First-principles data

1. hexagonal RhEr2Si3 (space group P63/mmc, hexagonal), (10-12)-oriented surface: r2SCAN+rVV10 γ_surf 1.87 J/m2
2. Tb4MgNi (space group F-43m), (100) surface, no spin: r2SCAN meta-GGA γ_surf 1.11 J/m2
3. tetragonal NiSi3P4 (space group I-42m, tetragonal), (1 0 3)-oriented surface, no spin: r2SCAN meta-GGA γ_surf 1.03 J/m2
4. hexagonal Re3ZnN6 (space group P63/mcm, hexagonal), (10-13)-oriented surface: r2SCAN meta-GGA γ_surf 1.32 J/m2